Computed values

Task: estimate the PBE result for beta-tungsten diphosphide (under uniaxial strain of -1% in the [010] direction).
Answer: density of states within about 0.2 eV of the Fermi level 0.181 states/eV per atom, energy relative to the unstrained cell 1.778 meV/atom and uniaxial stress, positive in tension -3.809 GPa

Q: What does LDA give for NbW2CN2 (P-6m2) (+2.4% uniaxial strain along [0001], other dimensions held)?
A: The density of states within about 0.2 eV of the Fermi level is 0.307 states/eV per atom, the energy relative to the unstrained cell is 15.02 meV/atom and the uniaxial stress, positive in tension is 19.55 GPa.

Q: What does PBEsol give for Mo1 N2 Zr1 (P3m1)?
A: The density of states within about 0.2 eV of the Fermi level is 0.525 states/eV per atom.

Task: estimate the r2SCAN result for Zr5CN4 (C2/m) (+0.8% biaxial strain in the (100) plane).
Answer: density of states within about 0.2 eV of the Fermi level 0.293 states/eV per atom, energy relative to the unstrained cell 2.371 meV/atom and mean in-plane stress, positive in tension 4.034 GPa

Task: estimate the optB86b-vdW result for PdAgNiIn (P3m1).
Answer: density of states within about 0.2 eV of the Fermi level 0.603 states/eV per atom and mean Fermi velocity 4.712 10⁵ m/s

Q: What does PBEsol give for RuNiAl2 (P4/mmm) (+1.5% shear strain between [100] and [001])?
A: The density of states within about 0.2 eV of the Fermi level is 0.346 states/eV per atom, the mean Fermi velocity is 5.351 10⁵ m/s, the energy relative to the unstrained cell is 1.013 meV/atom and the shear stress is 1.725 GPa.

Q: What does LDA give for AgCu2Ga (P4/mmm) (+3% biaxial strain in the (001) plane, other dimensions held)?
A: The density of states within about 0.2 eV of the Fermi level is 0.295 states/eV per atom and the mean Fermi velocity is 10.26 10⁵ m/s.

Task: estimate the PBE result for Heusler Ni2CuSn.
Answer: density of states within about 0.2 eV of the Fermi level 0.570 states/eV per atom and mean Fermi velocity 5.977 10⁵ m/s

Task: estimate the PBEsol result for Hf2 Nb1 O6 (P-3m1) (remark: doubtful: the average over energy may be far from the value at the Fermi level itself, and can even change the other way).
Answer: density of states within about 0.2 eV of the Fermi level 0.701 states/eV per atom

Q: What does LDA give for Co2SiGe (Pmc21) (+1.6% uniaxial strain along [100])?
A: The density of states within about 0.2 eV of the Fermi level is 0.719 states/eV per atom.

Task: estimate the PBEsol result for Co2 Cu3 (R-3m) (+3% equibiaxial strain in (0001), other strain components zero).
Answer: density of states within about 0.2 eV of the Fermi level 0.942 states/eV per atom, spin polarisation near the Fermi level -63.83 %, largest spin moment on one atom 1.594 μB, energy relative to the unstrained cell 26.15 meV/atom and mean in-plane stress, positive in tension 12.10 GPa

Q: What does LAK give for Ge2 Pb1 Si1 (Pmm2) (remark: doubtful)?
A: The density of states within about 0.2 eV of the Fermi level is 0.045 states/eV per atom.

Q: What does PBE+D3(BJ) give for ordered Hg0.5Cd0.5Te (R3m) (remark: doubtful)?
A: The density of states within about 0.2 eV of the Fermi level is 0.054 states/eV per atom.

Task: estimate the r2SCAN result for CuAgB2C2 (P-3m1).
Answer: density of states within about 0.2 eV of the Fermi level 0.152 states/eV per atom

Task: estimate the PBE result for HfNb2WN4 (Pmm2).
Answer: density of states within about 0.2 eV of the Fermi level 0.198 states/eV per atom

Task: estimate the r2SCAN result for Hf1 Pt3 Si4 (Pm) (under uniaxial strain of +1.6% in the [100] direction).
Answer: density of states within about 0.2 eV of the Fermi level 0.444 states/eV per atom, energy relative to the unstrained cell 1.817 meV/atom and uniaxial stress, positive in tension 2.214 GPa

Task: estimate the LDA result for calcite-type vanadium borate.
Answer: density of states within about 0.2 eV of the Fermi level 0.436 states/eV per atom, spin polarisation near the Fermi level 100 % and largest spin moment on one atom 1.873 μB

Q: What does SCAN give for Ba1 Sb2 (P21/m) (biaxially strained by +1.5% in the (001) plane)?
A: The density of states within about 0.2 eV of the Fermi level is 0.131 states/eV per atom.

Task: estimate the WC result for Mn1 Ni6 Pt1 (P4/mmm).
Answer: density of states within about 0.2 eV of the Fermi level 1.437 states/eV per atom, spin polarisation near the Fermi level -52.05 % and largest spin moment on one atom 3.389 μB

Q: What does LDA give for C1 N4 Ti4 V1 (R3m) (biaxially strained by +1.5% in the (0001) plane)?
A: The density of states within about 0.2 eV of the Fermi level is 0.477 states/eV per atom, the energy relative to the unstrained cell is 7.721 meV/atom and the mean in-plane stress, positive in tension is 8.947 GPa.

Q: What does LDA give for tin telluride (R-3m) (remark: doubtful)?
A: The density of states within about 0.2 eV of the Fermi level is 0.067 states/eV per atom.

Task: estimate the r2SCAN result for Ni1 Ru1 Si4 (R-3m) (at a pressure of 9 GPa).
Answer: density of states within about 0.2 eV of the Fermi level 0.283 states/eV per atom

Q: What does PBEsol give for Ag1 Cu1 Pd1 Sn1 (R3m)?
A: The density of states within about 0.2 eV of the Fermi level is 0.332 states/eV per atom.

Q: What does LDA give for Sb1 Se4 V1 (P-6m2) (at the lattice parameters of SbVS4)?
A: The density of states within about 0.2 eV of the Fermi level is 0.659 states/eV per atom, the spin polarisation near the Fermi level is -19.22 % and the largest spin moment on one atom is 0.653 μB.

Task: estimate the WC result for a 2D form of Re1 S1 Te1 (at the lattice parameters of WSTe).
Answer: density of states within about 0.2 eV of the Fermi level 1.013 states/eV per atom

Q: What does LDA (VWN) give for Al1 Cu1 Pt1 (P3m1) (at the lattice parameters of CoCuAl)?
A: The density of states within about 0.2 eV of the Fermi level is 0.440 states/eV per atom.

Q: What does LDA give for Co1 Ni2 Si6 (P-3m1) (biaxially strained by +0.5% in the (0001) plane)?
A: The density of states within about 0.2 eV of the Fermi level is 0.206 states/eV per atom.

Task: estimate the r²SCAN+D4 result for CuGaO2 (P3m1).
Answer: density of states within about 0.2 eV of the Fermi level 0.372 states/eV per atom and mean Fermi velocity 1.138 10⁵ m/s

Task: estimate the PBE result for Cr1 Nb1 P8 (C2) (at the lattice parameters of VCrP8).
Answer: density of states within about 0.2 eV of the Fermi level 0.257 states/eV per atom

Task: estimate the PBE result for PdAg2Cu3Sn2 (Pm) (-2.4% uniaxial strain along [100], other dimensions held).
Answer: density of states within about 0.2 eV of the Fermi level 0.318 states/eV per atom and uniaxial stress, positive in tension -3.388 GPa

Task: estimate the PBEsol result for manganese telluride (P63/mmc) (biaxially strained by +2% in the (0001) plane) (remark: doubtful).
Answer: density of states within about 0.2 eV of the Fermi level 0.410 states/eV per atom

Task: estimate the PBE result for ordered AlTe0.25Se0.5S0.25 (Cm).
Answer: density of states within about 0.2 eV of the Fermi level 0.054 states/eV per atom